Calculated properties

SnC (R-3m), (11-20) surface plane, 3.5 Å thick film | r2SCAN+rVV10 | D(E) averaged from about 0.2 eV below to about 0.2 eV above EF 0.507 states/eV per atom
BaLaTe2 (R-3m) | vdW-DF (remark: doubtful) | D(E) averaged from about 0.4 eV below to about 0.4 eV above EF 0.822 states/eV per atom
SrIrRh2Ga4 (R-3m), neutral Ir vacancy, 32-atom cell, from the pure elements | GGA-PBEsol | E_f 0.64 eV
YHfPt6 (P4/mmm), neutral Pt vacancy (next to 8 Pt and 4 Y), 32 atoms/cell | r²SCAN | average outward relaxation of the first-neighbor shell around the defect -0.022 angstrom | largest host-atom relaxation distance 0.092 angstrom
Hf5S5Se3Te2 (Cm), neutral Te-on-Se antisite (site 3 of 3), 30-atom cell, from the pure elements | optB88-vdW (remark: doubtful: it includes the strain energy of another functional's geometry) | E_f 0.97 eV
FeCo3N4 (P-43m) | r²SCAN | D(E) averaged from about 0.4 eV below to about 0.4 eV above EF 0.660 states/eV per atom
Ta3Mo2Rh (P4/mmm) | MACE-MPA-0 (machine-learned potential) | average volume per atom 16.7 Å^3/atom
LuB2C2 (P4/mbm), N substitutional on C, doped with 25% nitrogen | GGA-PBEsol | D(E) averaged from about 0.4 eV below to about 0.4 eV above EF 0.168 states/eV per atom